Computed values

Task: estimate the rev-vdW-DF2 result for the reaction Ru(PF3)* → Ru* + PF3* on Ru(0001) (remark: this method puts whole depositions too far uphill; a bond is so stretched that an adsorbate may be little more than its pieces; a ligand is bound by another atom than usual).
Answer: reaction energy for separately adsorbed reactants and products -0.04 eV

Task: estimate the r²SCAN+rVV10//rev-vdW-DF2 result for the formation of MoO(OH)Cl* and Cl* from MoO(OH)Cl₂* on the Mo/N-terminated β-Mo₂N(001) slab (remark: this method puts whole depositions too far uphill).
Answer: reaction energy for separately adsorbed reactants and products 0.13 eV

Q: What does r²SCAN+rVV10//rev-vdW-DF2 give for the reaction RhO(EtCp)* → Rh(EtCp)* + O* on Rh(211) (remark: this method puts whole depositions too far uphill; a bond is so stretched that an adsorbate may be little more than its pieces; the slab's lower magnetic state isn't used)?
A: The reaction energy for separately adsorbed reactants and products is 0.03 eV.

Q: What does RPBE//rev-vdW-DF2 give for the reaction CH3CCH2* → CH2CCH2* + H* on Si-terminated NiSi2(111) (remark: not checked against measurements)?
A: The reaction energy for separately adsorbed reactants and products is 0.25 eV.

Task: estimate the rev-vdW-DF2//r²SCAN+rVV10 result for the reaction Si2Cl6 → Si2Cl5* + Cl* at a full inhibitor layer of (dimethylamino)trimethylsilane (bound by SiMe3(NMe2) → SiC5H14N* + ½ H2; 2.0 per nm²) on bare W(110) (1.48 nm² cell) (remark: not checked against measurements; other bonds change too; the inhibitors move aside, over an unknown barrier).
Answer: reaction energy to the adsorbed products, relative to the separated reactants -3.10 eV

Q: What does RPBE//rev-vdW-DF2 give for the bimolecular surface reaction of MoOCl₄ and SiH₃ adsorbates to MoOCl₃ and SiH₃Cl adsorbates on the (110) face of molybdenum (remark: this method puts whole depositions too far uphill)?
A: The reaction energy for separately adsorbed reactants and products is -0.15 eV.

Task: estimate the RPBE//rev-vdW-DF2 result for Me-amd* + SiCl₂* formation from SiCl₂N(C(CH₃)(NCH₃))(CH₃)* on (110)-oriented, Ru/Si-terminated RuSi in its CsCl-type phase (Me-amd: N,N'-dimethylacetamidinate) (remark: not checked against measurements).
Answer: reaction energy for separately adsorbed reactants and products 0.08 eV

Q: What does RPBE//rev-vdW-DF2 give for Ta(NH₃)Br₂(ads) → Ta(NH₃)Br(ads) + Br(ads) on ε-TaN(101̄1) (N termination) (remark: this method puts whole depositions too far uphill)?
A: The reaction energy for separately adsorbed reactants and products is -0.49 eV.

Q: What does PBE0-D3(BJ) on r²SCAN+rVV10 geometries give for the reaction Si-O + HCl → Si-Cl + H-O of one molecule with one Si-O bond in vitreous SiO₂ (one bond selected for low E_product, r = 1.63 Å, θ(Si–O–Si) = 143°, nearest neighbors of attacked Si: 4 O, of leaving O: 2 Si) (remark: the same calculation in r2SCAN+rVV10 missed its lab check on reaction energies; a learned potential made the glass)?
A: The reaction energy relative to the gas-phase molecule and the pristine glass (negative = exothermic) is -0.45 eV.

Task: estimate the optB88-vdW//rev-vdW-DF2 result for the reaction CO* → C* + O* on Si-terminated MnP-type RhSi(011) (axes b < a < c) (remark: not checked against measurements).
Answer: reaction energy for separately adsorbed reactants and products 1.50 eV

Task: estimate the RPBE//rev-vdW-DF2 result for the elementary step *Al(N(CH₃)₂)I → *Al(N(CH₃)₂) + *I on the Al termination of Al₃Ta(110) (remark: this method puts whole depositions too far uphill).
Answer: reaction energy for separately adsorbed reactants and products 0.61 eV

Q: What does optB88-vdW//r²SCAN+rVV10 give for the reaction O-H* + HfCl4 → O-HfCl3* + HCl at a full inhibitor layer of ethanethiol (bound by EtSH + OH* → C2H5S* + H2O; 3.3 per nm²) on amorphous HfO₂ film surface with an areal OH density of 6.7/nm² (A = 1.19 nm² per cell) (remark: not checked against measurements; one patch of a glass that a learned potential made; the separated products may be too high)?
A: The net reaction energy with reactants and products at infinite separation is -0.62 eV.

Q: What does r²SCAN+rVV10//rev-vdW-DF2 give for the elementary step *SiIN(C(CH₃)(NCH₃))(CH₃) → *SiN(C(CH₃)(NCH₃))(CH₃) + *I over CoSi₂(111) (Si-terminated) (remark: not checked against measurements)?
A: The reaction energy for separately adsorbed reactants and products is -0.62 eV.

Q: What does r²SCAN+rVV10//rev-vdW-DF2 give for the reaction of a surface-bound acac ligand with one O adatom yielding surface-bound CH₃C(O)CHC(CH₂)O and OH on the (111) face of Ni (acac: acetylacetonate) (remark: not checked against measurements)?
A: The reaction energy for separately adsorbed reactants and products is -0.08 eV.

Q: What does r²SCAN+rVV10 give for the reaction benzaldehyde → C7H5O* + H* (by C-H scission) on bare Cu(111) (0.88 nm² cell) (remark: not checked against measurements)?
A: The reaction energy to the adsorbed products, relative to the separated reactants is -0.54 eV.

Task: estimate the rev-vdW-DF2 result for scission of CH₃C* into CH₂C* and H* on the (011) face of IrSi terminated by Si (axes b < a < c) (remark: not checked against measurements).
Answer: reaction energy for separately adsorbed reactants and products -0.02 eV

Task: estimate the rev-vdW-DF2 result for Zn(C₂H₅)F* → ZnF* + C₂H₅* on Ir(111) (remark: this method puts whole depositions too far uphill).
Answer: reaction energy for separately adsorbed reactants and products -0.78 eV

Q: What does RPBE//rev-vdW-DF2 give for the reaction Ti(CH3)2(Cp)* → Ti(CH3)2* + (Cp)* on Al-terminated Al3Ti(110) (remark: this method puts whole depositions too far uphill)?
A: The reaction energy for separately adsorbed reactants and products is 0.47 eV.

Task: estimate the RPBE//r²SCAN+rVV10 result for the reaction InCp → C5H4In* + H* (by C-H scission, with the H going to the surface's N; InCp = (cyclopentadienyl)indium) on clean TiN(100) surface (A = 1.16 nm² per cell) (remark: not checked against measurements; its electronic state is in doubt).
Answer: reaction energy to the adsorbed products, relative to the separated reactants 1.44 eV

Task: estimate the rev-vdW-DF2 result for loss of one O atom from adsorbed CH₃O to the surface, forming CH₃* and O*, on Si-terminated MoSi₂(112) in the tetragonal phase (remark: not checked against measurements).
Answer: reaction energy for separately adsorbed reactants and products -0.94 eV

Q: What does HSE06-D3(BJ)//r²SCAN+rVV10 give for the etch step (*N)3Si(NH2) + H2O(g) → (*N)2Si(NH2)(OH) + *NH (H2O breaking the Si-N back bond) on amorphous Si3N4 with 4.3 NH2 and 4.3 NH per nm² (at the Si that starts bonded to N at 1.72, N at 1.75, N at 1.77 and N at 1.77 Å, whose 1.77 Å bond breaks, 1.16 nm² cell) (remark: not checked against measurements; its edge-sharing tetrahedra may be unusually reactive; one patch of a glass that a learned potential made; one site of one small amorphous model; the surface is metastable, as it has a lower form)?
A: The product energy relative to the separated reactants is 0.95 eV.

Task: estimate the PBE0-D3(BJ) on r²SCAN+rVV10 geometries result for the reaction Si-CH3 + H2O → Si-OH + CH4 of one molecule with one Si-CH3 bond in porous organosilicate glass (SiCOH) with two methyl groups to three Si (modelled as Si27C18O45H54) (at one 1.83 Å bond picked for a low transition state, with the attacked Si bonded to 3 O and 1 C, and the leaving C to 3 H and 1 Si at angles of 110°, 110° and 112° to the bond) (remark: the same calculation in r2SCAN+rVV10 missed its lab check on reaction energies; the glass is a bond-switching model).
Answer: energy of reaction (referenced to the free gas and pristine glass, with the byproduct desorbed to the gas phase, negative when favorable) -1.03 eV

Q: What does r²SCAN+rVV10 give for the reaction [C2H5O]* + MoF6 → F* + [C2H5O]MoF5 at a full inhibitor layer of ethanol (bound by EtOH + OH* → C2H5O* + H2O; 5.4 per nm²) on amorphous Al₂O₃ film surface with an areal OH density of 7.2/nm² (A = 1.11 nm² per cell) (remark: not checked against measurements; one patch of a glass that a learned potential made; the slab has a lower form)?
A: The reaction energy to the adsorbed products, relative to the separated reactants is -1.67 eV and the net reaction energy with reactants and products at infinite separation is -0.82 eV.

Task: estimate the RPBE//r²SCAN+rVV10 result for the reaction Cl* + H* → HCl(g) (recombinative desorption) at the two atoms of one dimer (Si-Cl and Si-H) on otherwise H-covered Si(001)-2×1, with one Sn atom just under the site (2.36 nm² cell) (remark: not checked against measurements).
Answer: reaction energy with products at infinite separation 2.39 eV

Q: What does rev-vdW-DF2//r²SCAN+rVV10 give for the reaction O-[C3H9Si]* + Zr(NMe2)4 → O-Zr(NMe2)3* + [C3H9Si]NMe2 (Zr(NMe2)4 = tetrakis(dimethylamido)zirconium) at a full inhibitor layer of (dimethylamino)trimethylsilane (bound by SiMe3(NMe2) + H* → SiC3H9* + C2H7N; 3.0 per nm²) on hydroxylated monoclinic ZrO2(-111), with 4.5 bridging OH per nm² (1.33 nm² cell) (remark: not checked against measurements)?
A: The reaction energy to the adsorbed products, relative to the separated reactants is 2.15 eV and the net reaction energy with reactants and products at infinite separation is 0.04 eV.

Q: What does r²SCAN+rVV10//rev-vdW-DF2 give for the dissociation of SiI₂CH₃* into SiICH₃* and I* on the Si-terminated TiSi(210) surface (lattice parameters b < c < a) (remark: not checked against measurements)?
A: The reaction energy for separately adsorbed reactants and products is 0.02 eV.

Task: estimate the RPBE//rev-vdW-DF2 result for N(CH₃)₃* → CH₃N(CH₂)CH₃* + H* on Al/Co-terminated CoAl(110) (remark: not checked against measurements).
Answer: reaction energy for separately adsorbed reactants and products -0.10 eV

Task: estimate the ωB97M-V//r²SCAN+rVV10 result for the reaction Si2H6 → SiH2(SiH3)* + H* (opening one of the surface's Si-Ge bonds) on hydrogen-passivated Si₀.₅Ge₀.₅(100)-(2×1) surface with a single H on every dimer atom (A = 1.22 nm² per cell) (remark: not checked against measurements; one random arrangement of the alloy).
Answer: reaction energy to the adsorbed products, relative to the separated reactants -0.48 eV

Task: estimate the optB88-vdW//rev-vdW-DF2 result for bond scission in CHCCHCHC* giving CCHCHC* and CH* on C49-TiSi₂(021) terminated by Si atoms (lattice constants a < c < b) (remark: not checked against measurements).
Answer: reaction energy for separately adsorbed reactants and products -0.09 eV

Task: estimate the rev-vdW-DF2//r²SCAN+rVV10 result for the reaction Si-H* + SiHCl3 → Si-SiCl3* + H2 on Si(110) slab with one H adsorbed on each Si atom of the top layer (A = 1.25 nm² per cell) (remark: not checked against measurements).
Answer: reaction energy to the adsorbed products, relative to the separated reactants -0.15 eV, net reaction energy with reactants and products at infinite separation -0.10 eV and byproduct desorption energy, E_des 0.06 eV

Task: estimate the RPBE//rev-vdW-DF2 result for the reaction Sc(CH3NC(CH3)NCH2)(Me-amd)2* → Sc(Me-amd)2* + CH3NC(CH3)NCH2* on Sc/Si-terminated ScSi(010) (axes c < a < b) (Me-amd: N,N'-dimethylacetamidinate) (remark: this method puts whole depositions too far uphill; the program warned about an electronic state).
Answer: reaction energy for separately adsorbed reactants and products -0.52 eV

Task: estimate the rev-vdW-DF2 on r²SCAN+rVV10 geometries result for the reaction Ti-O + H2O → Ti-OH + H-O of one molecule with one Ti-O bond in vitreous SrTiO₃ (local environment of one typical 1.78 Å bond: 4 O around the attacked Ti, 1 Ti and 3 Sr around the departing O, with angles of 99°, 108° and 133° to the bond at the latter) (remark: the same calculation in r2SCAN+rVV10 missed its lab check on reaction energies; a learned potential made the glass; other bonds change too; the search is unsure in glasses with a metal; the attacked bond doesn't fully break).
Answer: reaction energy relative to the gas-phase molecule and the pristine glass (negative = exothermic) 0.08 eV